Task: estimate the HSE06 on r2SCAN geometries result for a Ga atom (bonded to 4 O at 1.82 to 1.86 Å) in amorphous InGaZnO4 of low density (4.75 g/cm³) (defect-free, quenched sample 2) (remark: such values missed their lab check; a learned potential made the glass).
Answer: nuclear quadrupole coupling constant C_Q of ⁷¹Ga -17.3 MHz